compound; case; theory; remark; classical barrier for electron capture at charge state +2 (configuration-coordinate diagram) [eV]; Marcus-theory energy barrier to electron capture, initial charge +2 [eV]
m-hafnium oxide; F-H pair (F(O)–H(i)), 3-fold Hf-coordinated O site, mean distance 2.08 Å, total magnetic moment 0 μB for q = +2 and 1 μB for q = +1; DD-r2SCAN; "one charge is never the lowest (negative U); the pair isn't bound at some charges; from an extrapolated curve; such barriers missed their lab check, and real ones can be far lower"; 0.02; 0.02